Simulation summary

O vacancy binding two H atoms in amorphous In-Ga-Zn-O (In:Ga:Zn = 3:1:2), mean over sites | DD-PBE0 (remark: a learned potential made the glass; not checked against measurements) | transition level ε(2+/0) measured down from the CBM -0.55 eV | depth of the ε(+2/0) transition level below the CBM, after any downhill hop at each charge -0.45 eV
stepped Si(001)-2x1:Cl surface, SB steps, rebonded edge structure, reaction GeH4(g) + Cl* → GeH3* + HCl(g) (exchange with a surface group; the two bonds swap partners) at a surface Si atom that is rebonded to a step, 4.73 nm² cell | ωB97M-V//r²SCAN+rVV10 (remark: not checked against measurements) | activation barrier from the adsorbed state 1.93 eV | ETS − E(separated reactants) 1.61 eV | reverse reaction barrier relative to the adsorbed product state 1.26 eV | energetic span of the reaction path, desorption included (largest rise from any state to a later one) 1.93 eV
RuSi (ruthenium monosilicide) (space group No. 221), point defect Cl_Si | r2SCAN | point-defect relaxation volume from a 216-site supercell calculation 5.0 Å^3 | shortest defect–Ru distance 2.64 Å | Bader charge of the Cl defect atom -0.58 e
α-quartz SiO2(0001) with 9.7 geminal silanols per nm², recoil ejection of Si(OH)2 from the surface, kick along the outward normal to the group Si(OH)2 as a whole, which has 2 Si-O bonds to the surface and whose Si lies 1.00 Å below the highest atom, 1.44 nm² cell at 0 K | PBEsol on r²SCAN geometries (remark: not checked against measurements) | E_removal (neutral Si(OH)2 to infinite separation, unrelaxed) 11.95 eV